First-principles data

[rMS-RPBEl] rhombohedral KBiSSe in R3m (remark: doubtful: it includes the strain energy of another functional's geometry): ΔE_f = -0.71 eV atom⁻¹
[DFT-LDA] orthorhombic Ag3SeF2(010) surface in Immm, 7.7 Å film: calculated band gap = 0.00 eV
[r2SCAN meta-GGA] cubic Sb5Se8 in F-43m: ΔE_f = -0.20 eV atom⁻¹
[DFT (PBEsol)] Ga2Se5 in I4/m, Zn substituting for Ga, 1 in 8: ΔE_sub = 0.97 eV
[HSE06 hybrid DFT] rhombohedral Hf3Zr3NbN8 in R-3m, neutral zirconium vacancy defect (VZr), 30-atom cell: density of states within about 0.4 eV of the Fermi energy = 0.183 states/eV per atom
[r2SCAN meta-GGA] orthorhombic LaY2RhPd2Sn3(010) surface in Amm2, 6.5 Å film: density of states within about 0.2 eV of the Fermi energy = 0.525 states/eV per atom
[DFT (PBEsol)] trigonal TlCrVI6(11-20) surface in P312, 7.1 Å film: conduction band minimum below the vacuum level = 5.00 eV
[MGGAC] tetragonal YLu2AlN in P4/mmm: R at 589 nm = 53.03 %, n(589 nm) = 3.396, k (589 nm) = 3.098, n(193 nm) = 1.341, k (193 nm) = 1.599
[rVV10] orthorhombic GdTe3 in Cmcm, 2D sheet, 1 layer (remark: doubtful): density of states within about 0.2 eV of the Fermi energy = 0.325 states/eV per atom, spin polarization near the Fermi level = -2.22 %
[r2SCAN meta-GGA] AuCu3-type UAl3, neutral aluminum vacancy defect (VAl), 32-atom cell: density of states within about 0.4 eV of the Fermi energy = 0.669 states/eV per atom, net spin magnetic moment per cell = 0.000 Bohr magnetons, maximum spin magnetic moment on a single atom = 2.423 Bohr magnetons
[DFT (PBEsol)] orthorhombic BeSiN2(010) surface in Pna2_1, 8.6 Å film: surface energy per unit area = 2.59 J m-2
[GFN1-xTB (tight binding)] 4H-NbSe2: density of states within about 0.4 eV of the Fermi energy = 1.116 states/eV per atom
[DFT (PBEsol)] orthorhombic Nb2NiSi2 in Immm: ΔE_f = -0.80 eV atom⁻¹
[DFT (PBEsol)] tetragonal MnFeHfSi2(100) surface in I-4m2, 5.5 Å film: electron work function = 4.48 eV
[EAM (force field)] orthorhombic CoPt3Ni2(010) surface in Cmmm, 17.0 Å film: surface energy per unit area = 2.51 J m-2
[r2SCAN meta-GGA] triclinic KNa2YBr3Cl3 in P1: V/N = 30.5 Å³ per atom
[HSE06 hybrid DFT] rhombohedral Ca2Pt3Zn in R-3m, neutral oxygen interstitial defect (O_i), 24-atom cell: density of states within about 0.4 eV of the Fermi energy = 0.283 states/eV per atom
[r2SCAN meta-GGA] Sc2RhPd in P4/mmm, (110) surface, 11.3 Å film: calculated band gap = 0.00 eV
[DFT (PBEsol)] monoclinic Ag2InGaSe2Te2 in C2, antimony incorporated on the selenium sublattice (SbSe), 1 in 8 (remark: doubtful): ΔE_sub = 1.34 eV
[optB88-vdW] PdIn2 in C2/m: density of states within about 0.4 eV of the Fermi energy = 0.381 states/eV per atom
[r2SCAN meta-GGA] Hf3Si2, thin (101)-oriented layer, about 8 Å thick, with Ti for the outermost Hf: electron work function = 3.90 eV
[r2SCAN meta-GGA] monoclinic Al3GaP2Sb2 in Pm: V/N = 24.6 Å³ per atom
[r2SCAN+SOC] tetragonal SrScAs(100) surface in P4/nmm, 10.6 Å film: calculated band gap = 0.00 eV
[SOGGA] Heusler MnCo2Sn, sodium incorporated on the tin sublattice (NaSn), 1 in 8 (remark: doubtful: it includes the strain energy of another functional's geometry): ΔE_sub = 4.09 eV
[r2SCAN meta-GGA] Sr3NiPtO6 in R-3c, neutral Pt interstitial, 44-atom cell: net spin magnetic moment per cell = 8 Bohr magnetons, maximum spin magnetic moment on a single atom = 1.645 Bohr magnetons
[DFT (PBEsol)] TaNb11, (001) film, about 15 Å thick, with Ti for the outermost Nb: density of states within about 0.2 eV of the Fermi energy = 1.372 states/eV per atom
[HISS] tetragonal VO(100) surface in P4/nmm, 12.6 Å film: electron work function = 3.00 eV
[DFT-LDA] Ca2GaGeAs in P21/m, (010) surface, 4.1 Å film: surface energy per unit area = 0.75 J m-2
[HSE06 hybrid DFT] monoclinic TaV2N(001) surface in C2/m, 11.2 Å film (remark: doubtful): net spin moment = 0.22 μ_B/atom
[PBEsol+DMFT] delafossite CuAlO2 in R-3m, nickel incorporated on the aluminum sublattice (NiAl), 1 in 7: largest long-lived d-shell local moment in the paramagnetic state = 1.800 Bohr magnetons, largest instantaneous d-electron local moment = 1.852 Bohr magnetons
[r2SCAN+D3(BJ)] orthorhombic FrY2F7 in Cmmm, sulfur incorporated on the fluorine sublattice (SF) (site 2 of 3), 1 in 21: net spin magnetic moment per cell = 1 Bohr magnetons, maximum spin magnetic moment on a single atom = 0.769 Bohr magnetons
[HSE06 hybrid DFT] Ag4SnBi in F-43m, Si substituting for Bi, 1 in 4: density of states within about 0.4 eV of the Fermi energy = 0.283 states/eV per atom